First-principles data

monoclinic arsenic(II) sulfide (space group C2/m), neutral F interstitial defect, 36-atom supercell
functional: rVV10
max. displacement of host atoms: 0.540 angstrom